PbSnMgTe3 [C2/c], C2 order with 71% unlike pairs by DFT (r2SCAN) (remark: doubtful: a label or description may not fit the structure that was computed) -> calculated energy band gap 0.63 eV
TiSiGe [Amm2], -1.5% biaxial strain in the (010) plane by hybrid DFT (HSE06) -> calculated energy band gap 0.00 eV
DyAuPd4 [No. 216] by DFT-PBEsol -> calculated energy band gap 0.00 eV
Fe2ZnAl [No. 139], treated as non-magnetic by HSE12 -> calculated energy band gap 0.00 eV